Computed values

Q: What does r2SCAN+rVV10 give for 6-layer MoS2 in the AbA CaC AbA BcB AbA BcB stacking sequence (stacking written from the bottom layer up, anion sites capitalized) (remark: not checked against measurements)?
A: The average electrostatic potential at the atoms of layer 5 relative to those of layer 4 (layers numbered from the bottom) is 53.6 mV, the charge transfer (CT) in electrons from lower layer 4 to upper layer 5 is -1.79 ×10¹² cm⁻², the average electrostatic potential at the atoms of layer 6 relative to those of layer 5 (layers numbered from the bottom) is -61.2 mV and the charge transfer (CT) in electrons from lower layer 5 to upper layer 6 is 1.79 ×10¹² cm⁻².